Computed values

pyrite-type copper diselenide, r2SCAN structure / r2SCAN + spin-orbit coupling + Boltzmann transport with a constant mean free path (remark: not checked against measurements) / transverse orbital magnetoresistance Δρ/ρ at Bλ = 100 T nm (averaged over three axes) 0.81 % / transverse orbital magnetoresistance Δρ/ρ at Bλ = 1000 T nm (averaged over three axes) 25 % / orbital Δρ∥/ρ0 averaged over three axes at Bℓ = 100 T·nm 0.27 % / orbital Δρ∥/ρ0 averaged over three axes at Bℓ = 1000 T·nm 4.6 %
unpassivated silicon (100) in the p(2×2) tilted-dimer structure, surface Si atom (bonded to 3 Si, and to F of the adsorbate; 0.3 Å below the adsorbate-free surface's top heavy atom) beside reacted BF3 (split into BF2 (on Si) and F (on Si)), coverage 0.85 per nm² / r2SCAN on r2SCAN+rVV10 geometries (remark: other products may be lower) / Bader atomic charge q(Si) in the electronic ground state 0.84 e / Bader charge of Si with the core hole (hole charge included) -0.23 e
(Mg, Si) co-doped layered hexagonal AlN with 4.17% Mg and 4.17% Si on the cation sites, layers held flat, stress-free, one quasi-random Al44Mg2Si2N48 cell / HSE06 on r2SCAN+rVV10 geometries (remark: not checked against measurements) / VBM relative to wurtzite, aligned at the anions 1.02 eV / CBM relative to wurtzite CBM (aligned at the anions) 0.20 eV
bare Mo(110), C atom (in CH2; bonded to 2 H, and to 3 Mo of the surface) of the adsorbed product of the step Me* → CH2* + H* (earlier: Me is adsorbed alone), coverage 0.89 per nm² / r2SCAN ΔSCF on r2SCAN+rVV10 geometries (remark: the product may have lower forms) / BE(C 1s) relative to the Fermi edge with single-line experimental calibration 283.34 eV
CrB-type yttrium monosilicide (Cmcm, No. 63) / DFT (PBEsol) (remark: not checked against measurements) / ρ₀λ product along a (constant mean free path approximation) 54.1 ×10⁻¹⁶ Ω m² / ρ₀λ product along b (constant mean free path approximation) 31.1 ×10⁻¹⁶ Ω m² / ρ₀λ product along c (constant mean free path approximation) 7.95 ×10⁻¹⁶ Ω m² / directionally averaged resistivity–mean free path product, constant-λ approximation 17.0 ×10⁻¹⁶ Ω m²
Ta(HBr)(NH2)Br3* → Ta(NH2)Br3* + HBr* on the N-terminated ε-TaN(10-11) surface / RPBE//rev-vdW-DF2 (remark: no saddle was found on the path; the top lies below the separated reactants or products) / E_max(proposed path) − E(adsorbed reactant) -0.24 eV
Ge-alloyed polar Pca2₁ ZrO2 with Ge on 6.25% of cation sites, (111) film at -2% biaxial strain, one quasi-random Zr30Ge2O64 cell, single domain, axis 1 the long one and 3 along the polarization as counted from fluorite / r2SCAN+rVV10 (remark: not checked against measurements) / piezoelectric coefficient e33 -2.97 C m⁻² / piezoelectric coefficient e31 -2.14 C m⁻² / piezoelectric coefficient e32 -3.06 C m⁻² / piezoelectric coefficient e15 -0.29 C m⁻² / piezoelectric coefficient e24 1.08 C m⁻²
wurtzite-type Al0.67Sc0.33N with lanthanum substituted on 8.33% of the cation sites, (0001) film at -2% biaxial strain, one quasi-random Al28Sc16La4N48 cell, uniform polarization reversal through the layered hexagonal structure / HSE06 on r2SCAN+rVV10 geometries (remark: not checked against measurements) / polarization switching barrier 432.7 meV per formula unit
(Ca, Ta) co-doped layered hexagonal AlN with 16.7% Ca and 8.33% Ta on the cation sites, layers held flat, stress-free, one quasi-random Al36Ca8Ta4N48 cell / HSE06 on r2SCAN+rVV10 geometries (remark: this method missed its lab check) / calculated energy band gap (counting any defect levels) 2.03 eV
bare W(110) surface, reaction [C4H7O]* + Mo(CO)6 → [C4H7O]Mo(CO)5* + CO at a full inhibitor layer of butanal (bound by butanal → C4H7O* + ½ H2; 4.0 per nm²), 1.48 nm² cell, gas at 10 Pa / transition-state theory on r2SCAN+rVV10 (remark: not checked against measurements; from a constrained structure, not a true saddle; the separated products may be too high; with estimated vibrations) / log10(r_net / s⁻¹) per site at 150 °C, competing reactions neglected -19.9 / log10(r_net / s⁻¹) per site at 250 °C, competing reactions neglected -16.6 / log10(r_net / s⁻¹) per site at 350 °C, competing reactions neglected -14.3
α-cristobalite SiO2(101) with 4.9 single Si-OH groups per nm², etch step (*O)3Si(OH) + FNO(g) → (*O)3SiF + OH(NO)(g) (FNO replacing OH), 1.63 nm² cell / transition-state theory on HSE06-D3(BJ)//r2SCAN+rVV10 (remark: r2SCAN+rVV10 missed its lab check on barriers; a lower path may exist) / log10 of the reaction rate per free site (s⁻¹) from the gas at 1 Torr and 25 °C -7.1 / log10 of the reaction rate per free site (s⁻¹) from the gas at 1 Torr and 250 °C -3.7 / log10 of the reaction rate per free site (s⁻¹) from the gas at 1 Torr and 600 °C -1.7 / log10 of the first-order rate constant in s⁻¹ for reaction of the adsorbed reactant at 25 °C -1.5 / log10 of the first-order rate constant in s⁻¹ for reaction of the adsorbed reactant at 250 °C 4.2 / log10 of the first-order rate constant in s⁻¹ for reaction of the adsorbed reactant at 600 °C 7.2
gas-phase insertion MoH2Cp2 + SiF2 → MoH(SiHF2)Cp2 / transition-state theory with Eckart tunneling on ωB97M-V//ωB97X-D3(BJ) (remark: this method missed its lab check on rates; part of the path wasn't followed, so the barrier may be higher; may be far slower at low pressure) / log₁₀[k∞(100 °C)/(cm³ molec⁻¹ s⁻¹)] -19.4 / log₁₀[k∞(200 °C)/(cm³ molec⁻¹ s⁻¹)] -18.3 / log₁₀[k∞(300 °C)/(cm³ molec⁻¹ s⁻¹)] -17.6 / log₁₀[k∞(400 °C)/(cm³ molec⁻¹ s⁻¹)] -17.1